Simulation summary

According to r²SCAN, RhSrRa2O6 (No. 225) has an energy separation to the next valence band of the same spin of 0.05 eV.